Calculated properties

Ti₂SeS [No. 44] (+1.5% biaxial strain in the (100) plane) was studied in r2SCAN+SOC, where its average vF equals 2.330 10⁵ m/s.